* Zn8S3Se4Te (P3m1), Ga substituting for Zn (site 2 of 8), 1 in 24: HSE06 calculated largest E$_g$ near the Fermi energy 0.687 eV, calculated E$_{LUMO}$ − E$_{HOMO}$ 0.000 eV
* Ba$_3$Al$_2$GeSi, (100)-oriented film, film thickness ~11 Å, plane indexed on the ordered lattice, Mg replacing the outermost Al atoms: GGA-PBEsol density of states within about 0.2 eV of the Fermi energy 0.748 states/eV per atom
* monoclinic MgCu$_2$SiSe$_3$Te (010) surface (Cm, monoclinic), 16.3 Å thick layer: HSE06 calculated energy band gap 2.4 eV
* orthorhombic Au$_5$Ag$_3$In$_6$Sn$_2$ (Pmm2, orthorhombic), neutral Sn antisite on the In site (site 1 of 4), 32-atom host supercell: HSE06 density of states within about 0.4 eV of the Fermi energy 0.272 states/eV per atom
* K2NiF4-type Ca2SiO4 (I4/mmm), Pd substituting for Si, 1 in 5: r²SCAN substitutional energy 8.4 eV
* tetragonal Sc$_4$AuGa$_3$ (P4/mmm, tetragonal), neutral Sc antisite on the Ga site (site 1 of 2), pure-element reservoirs, 32-atom supercell: r²SCAN (remark: doubtful) E$_{form}$ 1.2 eV
* tetragonal NbRu$_3$Co$_2$Al$_4$ (110) surface (P4mm, tetragonal), 6.4 Å thick layer: r²SCAN (remark: doubtful) density of states within about 0.2 eV of the Fermi energy 0.703 states/eV per atom
* monoclinic ordered GaTe$_{0.5}$S$_{0.5}$ (Cm, monoclinic): rev-vdW-DF2 cell volume per atom 26 Å3/atom